Computed values

Crystal	Method	Theoretical E_gap [eV]	measured
L12 Pt3In	TM	0.00	band gap = 0 eV (Cu3Au type, a metal, no gap)